Calculated properties

crystal & space group & theory & formation energy per atom [eV per atom] \\
\hline
monoclinic Pd$_{13}$In$_5$ & C2/m & r2SCAN & -0.5 \\
C12H10O2S2 & P21/c & r2SCAN+rVV10 & -0.1 \\
orthorhombic Ac$_3$PuO$_7$ & Cmcm & r2SCAN+U & -3.6 \\
tetragonal YPu$_4$O$_{10}$ & I4/m & r2SCAN & -3.5 \\
monoclinic C$_{15}$H$_{16}$Cl$_4$S$_2$Sn & C2/c & r2SCAN+rVV10 & -0.2 \\
tetragonal Ba$_2$Ca$_2$BiSbSe & I4mm & r2SCAN+rVV10 & -1.5 \\
hexagonal Ti$_6$CrGa$_2$ & P$\bar{6}$2m & r2SCAN & -0.2 \\
orthorhombic Sc$_3$Au & Immm & r2SCAN & -0.4 \\
orthorhombic Mg$_2$CoH$_4$ & Cmcm & r2SCAN & -0.2 \\
cubic PuBe$_4$H$_{12}$ & Im$\bar{3}$ & r2SCAN & -0.1 \\
Co5RhGa6 & Cmmm & r2SCAN & -0.3 \\
monoclinic ZrTi$_5$ & C2/c & r2SCAN & 0.0 \\
Ca5MgZn4 & P4/mmm & r2SCAN & -0.2 \\
trigonal CsRb$_2$At$_3$ & P$\bar{3}$m1 & r2SCAN+rVV10 & -1.5 \\
LaPdAl2 & Cmcm & r2SCAN & -0.8 \\
orthorhombic NiSbO(PO$_4$)$_2$ & Pnma & r2SCAN+U & -1.9 \\